Formula, Symmetry, System, Theory, Remark, Common logarithm of the vacancy content per matrix atom that puts half of the H in H–vacancy complexes at 100 °C, Common logarithm of the vacancy content per matrix atom that puts half of the H in H–vacancy complexes at 400 °C, Common logarithm of the vacancy content per matrix atom that puts half of the H in H–vacancy complexes at 800 °C
IrO2, P42/mnm, H trapped at a vacancy of Ir, r2SCAN+rVV10 on rescaled r2SCAN geometries, not checked against measurements, -27.0, -15.3, -9.9